Crystal, Case, Theory, Remark, Surface stress along the cell's 5.20 Å edge (positive if tensile) [N/m], Surface stress perpendicular to the cell's 5.20 Å edge (positive if tensile) [N/m], Magnitude of the shear surface stress along the cell's 5.20 Å edge [N/m]
"freestanding ZrO₂ membrane with (100) faces and 8 cation layers, derived from the tetragonal P42/nmc polymorph", "hkl in the 3.6 × 3.6 × 5.2 Å cell setting, 1 HF/37 Å² adsorbed on each face", r2SCAN+rVV10, not checked against measurements, -1.34, 2.95, 0.48